Computed values

* PbGeSSe (Amm2): DFT (LDA) (remark: doubtful) hole mass (harmonic mean over directions) 0.185 m_e
* BaSrZrTiO6 (Pmm2), -2.4% uniaxial strain along [001], other dimensions held: LAK hole mass (harmonic mean over directions) 1.369 m_e
* barium lead oxide (BaPbO2) (P4/mmm): WC hole mass (harmonic mean over directions) 0.194 m_e
* strontium aluminum hafnium oxide (SrAl2HfO6) (P4/mmm): DFT-r2SCAN (remark: doubtful) hole mass (harmonic mean over directions) 0.855 m_e
* cadmium magnesium oxide (CdMg3O4) (P3m1): PW91 hole mass (harmonic mean over directions) 1.123 m_e
* zirconium hafnium oxide (ZrHfO4) (I4_1/a): DFT-PBEsol (remark: doubtful) hole mass (harmonic mean over directions) 1.601 m_e
* Zn5Se3Te2 (Imm2), +1% uniaxial strain along [001]: DFT-PBEsol hole mass (harmonic mean over directions) 0.368 m_e, energy relative to the unstrained cell 0.279 meV/atom, uniaxial stress, positive in tension 0.467 GPa
* KNaH2Te2 (Pm): DFT-PBE hole mass (harmonic mean over directions) 0.643 m_e
* calcium aluminum tantalum oxide (Ca2AlTaO6) (I4/m): DFT (LDA) (remark: doubtful) hole mass (harmonic mean over directions) 1.880 m_e
* potassium bismuth hafnium oxide (KBiHf2O6) (C2/m): r²SCAN+D3(BJ) hole mass (harmonic mean over directions) 0.723 m_e
* In2Ga2SSe3, two-dimensional structure, -1.5% biaxial strain in its plane: GLLB-SC (remark: doubtful) hole mass (harmonic mean over directions) 0.333 m_e
* CdZn4S4Se (R3m), +1.5% biaxial strain in the (0001) plane, other dimensions held: DFT-PBE hole mass (harmonic mean over directions) 0.342 m_e
* HfSiC2 (P6_3mc): PW91 hole mass (harmonic mean over directions) 0.393 m_e
* ScBCO, sheet: DFT-PBEsol hole mass (harmonic mean over directions) 0.398 m_e
* half-Heusler ZrCoSb: DFT-PBE hole mass (harmonic mean over directions) 1.249 m_e
* strontium hafnium titanium oxide (Sr2HfTiO6) (Fm-3m), +0.8% biaxial strain in the (001) plane: DFT-PBE (remark: doubtful) hole mass (harmonic mean over directions) 1.261 m_e
* gallium aluminum oxide (GaAlO3) (Cm): DFT-PBE hole mass (harmonic mean over directions) 4.026 m_e
* La2GeSiO7 (Cm): WC (remark: doubtful) hole mass (harmonic mean over directions) 1.512 m_e
* Hg2Ge2N3Cl3 (R3): r²SCAN+D3(BJ) hole mass (harmonic mean over directions) 0.763 m_e
* Ge5Si9 (R3m), -1.5% biaxial strain in the (10-10) plane: DFT-PBE (remark: doubtful: the gap is so narrow that the bands may be inverted) hole mass (harmonic mean over directions) 0.161 m_e
* lithium thioindate (LiInS2) (P3m1): DFT (LDA) hole mass (harmonic mean over directions) 0.739 m_e, shear modulus (Hill average) 15.57 GPa, Young's modulus (Hill average) 41.54 GPa, elastic constant C11 74.19 GPa, elastic constant C12 38.86 GPa
* MgGe2ZrO5 (P3m1): rVV10 hole mass (harmonic mean over directions) 4.601 m_e
* cadmium mercury zinc sulfide (CdHgZn3S5) (R3m), +1.6% biaxial strain in the (0001) plane, other dimensions held: DFT-r2SCAN hole mass (harmonic mean over directions) 0.422 m_e, energy relative to the unstrained cell 4.770 meV/atom, mean in-plane stress, positive in tension 2.276 GPa
* lead hafnium tin oxide (Pb2HfSnO6) (P4/mmm): DFT-PBE hole mass (harmonic mean over directions) 1.732 m_e
* scandium gallium nitride (ScGaN2) (R-3m): optB88-vdW hole mass (harmonic mean over directions) 0.620 m_e
* Cd4Al6O12S (I-43m): DFT-PBE (remark: doubtful) hole mass (harmonic mean over directions) 5.138 m_e
* lanthanum yttrium aluminum oxide (LaYAl2O6) (P4/mmm), at 5 GPa: DFT-PBE (remark: doubtful) hole mass (harmonic mean over directions) 0.857 m_e
* K3InCl6 (Fm-3m), at 4.5 GPa: DFT-PBEsol (remark: doubtful) hole mass (harmonic mean over directions) 1.621 m_e
* tungsten molybdenum telluride (WMo3Te8) (Imm2), +2% biaxial strain in the (010) plane: DFT-PBE hole mass (harmonic mean over directions) 1.207 m_e
* SnSi3O8 (C2/m), +0.5% biaxial strain in the (100) plane: DFT-r2SCAN hole mass (harmonic mean over directions) 1.333 m_e, energy relative to the unstrained cell 0.645 meV/atom, mean in-plane stress, positive in tension 2.701 GPa
* CrMoO6, sheet, -1% biaxial strain in its plane: rSCAN hole mass (harmonic mean over directions) 1.101 m_e
* barium lead zirconium oxide (BaPbZr2O6) (P4/mmm), +1% biaxial strain in the (001) plane, other dimensions held: LAK (remark: doubtful) hole mass (harmonic mean over directions) 1.617 m_e